Computed values

Hf5S2Se6Te2 [P3m1] | vdW-DF3-opt1 | density of states within about 0.4 eV of the Fermi level: 0.216 states/eV per atom
YHfB4 [P6/mmm], 1 + 1 superlattice | WC | density of states within about 0.4 eV of the Fermi level: 0.226 states/eV per atom
intermetallic MnGaSn [#107] | HISS | density of states within about 0.4 eV of the Fermi level: 0.357 states/eV per atom | largest spin moment on one atom: 4.577 μB
Ge₃Pb₁₁ [#160] | TM | density of states within about 0.4 eV of the Fermi level: 0.304 states/eV per atom
intermetallic TiIrRhPt [#47] | SOGGA | density of states within about 0.4 eV of the Fermi level: 0.530 states/eV per atom | energy of mixing from TiIrPt2 and TiIrRh2 in the P4/mmm structure: -41.40 meV/atom
VP (vanadium phosphide) [#187] | PBEsol+SOC | density of states within about 0.4 eV of the Fermi level: 0.489 states/eV per atom
intermetallic ScRhCoCd [#44] | optB86b-vdW | density of states within about 0.4 eV of the Fermi level: 1.074 states/eV per atom | largest spin moment on one atom: 0.000 μB
Ti₂Mo₂S₅Se₃ [#156] | rVV10 | density of states within about 0.4 eV of the Fermi level: 0.309 states/eV per atom | shear modulus (Hill average): 23.76 GPa | Young's modulus (Hill average): 61.36 GPa | elastic constant C11: 154.5 GPa | elastic constant C12: 52.23 GPa | elastic constant C13: 12.97 GPa